AlSb [F-43m], +2.4% biaxial strain in the (111) plane, other dimensions held by PBE+D3(BJ) => directionally averaged hole effective mass (harmonic mean) 0.160 mₑ, strain energy 13.70 meV per atom, mean biaxial stress (tension positive) 2.910 GPa; vs observed: unstrained AlSb (F-43m): hole mass = 0.4 m_e (mean value)
molybdenum selenide MoSe₂, two-dimensional structure by DFT-PBEsol => directionally averaged hole effective mass (harmonic mean) 0.643 mₑ
rock-salt LiCl [Fm-3m], -2% biaxial strain in the (001) plane by DFT-PBE => directionally averaged hole effective mass (harmonic mean) 1.133 mₑ, strain energy 2.847 meV per atom, mean biaxial stress (tension positive) -1.390 GPa
trigonal O₈Si₃Ti [P3] by revPBE (remark: doubtful) => directionally averaged hole effective mass (harmonic mean) 2.152 mₑ
tetragonal ordered Ba₀.₅Sr₀.₅Hf₀.₅Zr₀.₅O₃ [P4/nmm] by DFT-PBEsol (remark: doubtful) => directionally averaged hole effective mass (harmonic mean) 1.197 mₑ
Hf3SSe5 [R3], +0.5% biaxial strain in the (0001) plane by SCAN => directionally averaged hole effective mass (harmonic mean) 0.600 mₑ
tetragonal lead tin oxide PbSnO₃ [I4/m] by PBEsol+U => directionally averaged hole effective mass (harmonic mean) 3.485 mₑ
SbTaCl8 [P2] by DFT (r2SCAN) => directionally averaged hole effective mass (harmonic mean) 1.864 mₑ
α-N₄Si₃, (0001) in-plane biaxial strain of -3%, no out-of-plane cell relaxation by DFT-PBEsol => directionally averaged hole effective mass (harmonic mean) 1.488 mₑ, mean biaxial stress (tension positive) -17.89 GPa
AlN [P63/mmc] by DFT-PBE => directionally averaged hole effective mass (harmonic mean) 0.660 mₑ
orthorhombic hafnium tin oxide HfSn₃O₈ [C222], -2.25% isotropic strain within the (001) plane by DFT-PBEsol (remark: doubtful) => directionally averaged hole effective mass (harmonic mean) 2.485 mₑ
monoclinic B₂MgO₆Sr₂ [C2/m], -1.5% isotropic strain within the (010) plane by WC (remark: doubtful) => directionally averaged hole effective mass (harmonic mean) 2.362 mₑ
tetragonal ordered Ba₀.₅Sr₀.₅TiO₃ [P4/mmm], sheared by +4.5% between the [110] and [001] axes by DFT (r2SCAN) (remark: doubtful) => directionally averaged hole effective mass (harmonic mean) 1.208 mₑ
Al2SeS [P3m1], +4.5% biaxial strain in the (0001) plane by r2SCAN+D3(BJ) => directionally averaged hole effective mass (harmonic mean) 0.564 mₑ, mean biaxial stress (tension positive) 5.206 GPa
orthorhombic O₁₃P₂Pb₄Sn₂ [Imm2] by DFT (LDA) => directionally averaged hole effective mass (harmonic mean) 0.853 mₑ
cubic lanthanum zirconium oxide La₂Zr₂O₇ [Fd3̄m], -0.8% uniaxial strain parallel to [001] by DFT-PBEsol => directionally averaged hole effective mass (harmonic mean) 0.818 mₑ, strain energy 0.660 meV per atom, longitudinal stress in uniaxial tension (+) or compression (−) -1.702 GPa